First-principles data

formula  space group  case  theory  remark  result
B2 RuTi  Pm$\bar{3}$m, cubic  neutral vacant Ru site (VRu), 32-atom simulation cell  DFT-PBE  -  density of states N(E) averaged over approximately E$_{F}$ ± 0.4 eV 0.386 states/eV per atom
Co2NiCu2Al5  P4mm  Si substituting for Al (site 1 of 5), 20% Si  DFT (r2SCAN)  doubtful: the run may have ended in a false, metastable or unconverged electronic or spin state  density of states N(E) averaged over approximately E$_{F}$ ± 0.4 eV 0.399 states/eV per atom; total spin moment per cell 0.001 μ_B; largest atomic spin magnetic moment 0.001 μ_B
Al$_{5}$Mo  P6$_{3}$22, hexagonal  neutral vacant Al site (VAl) (site 2 of 3), 48-atom simulation cell  DFT-PBEsol  doubtful  density of states N(E) averaged over approximately E$_{F}$ ± 0.4 eV 0.289 states/eV per atom
MoReS$_{6}$W  -  sheet  DFT-PBEsol  doubtful  density of states N(E) averaged over approximately E$_{F}$ ± 0.4 eV 0.470 states/eV per atom
SSeTi  P$\bar{3}$m1, trigonal  P substitutional on S (PS), 1 out of 8  DFT (LDA)  -  density of states N(E) averaged over approximately E$_{F}$ ± 0.4 eV 0.296 states/eV per atom
C$_{2}$GeSi$_{2}$Sn  P3m1, trigonal  Ga substitutional on Si (GaSi) (next to 4 Ge), 25% Ga-doped  DFT-PBE  -  density of states N(E) averaged over approximately E$_{F}$ ± 0.4 eV 0.156 states/eV per atom
AlCo$_{4}$Fe$_{2}$In  R$\bar{3}$m, rhombohedral  Cr substitutional on Fe (CrFe), 12.5% Cr-doped  DFT-PBEsol  doubtful: the average over energy may be far from the value at the Fermi level itself, and can even change the other way  density of states N(E) averaged over approximately E$_{F}$ ± 0.4 eV 0.565 states/eV per atom; spin polarisation near the Fermi level 5.19 %
NbO$_{6}$Sr$_{2}$Ti  I4/m, tetragonal  -  vdW-DF2  -  density of states N(E) averaged over approximately E$_{F}$ ± 0.4 eV 0.217 states/eV per atom